DFT results

r2SCAN shifted to the HSE06 gap predicts that Na3ScAs2Se6 in C2/m has a RI (long-wavelength limit) of 3.22, a clamped-ion dielectric permittivity ε(∞) of 10.3, a refractive index at 589 nm of 4.13, a birefringence in the long-wavelength limit of 0.533, a refractive-index anisotropy at 589 nm of 1.302 and a direct optical absorption onset E_onset at 1 μm⁻¹ of 2.34 eV. r2SCAN+rVV10 shifted to the HSE06 gap predicts that Fr2NaAcBr6 in Fm-3m has a RI (long-wavelength limit) of 1.74, a clamped-ion dielectric permittivity ε(∞) of 3.04, a refractive index at 589 nm of 1.78, an Abbe value of 34, a direct optical absorption onset E_onset at 1 μm⁻¹ of 5.54 eV and a computed absorption edge offset above E_g of 0.26 eV. r2SCAN shifted to the HSE06 gap with spin–orbit coupling gives TlBe2F5 in C2/c a RI (long-wavelength limit) of 1.54, a clamped-ion dielectric permittivity ε(∞) of 2.36, a refractive index at 589 nm of 1.56, a birefringence in the long-wavelength limit of 0.007, a refractive-index anisotropy at 589 nm of 0.007 and an Abbe value of 42. r2SCAN+rVV10 shifted to the HSE06 gap gives Gd3UO4Br4 in Amm2 a RI (long-wavelength limit) of 2.09, a clamped-ion dielectric permittivity ε(∞) of 4.38, a refractive index at 589 nm of 2.23, a birefringence in the long-wavelength limit of 0.119, a refractive-index anisotropy at 589 nm of 0.225 and a direct optical absorption onset E_onset at 1 μm⁻¹ of 2.32 eV.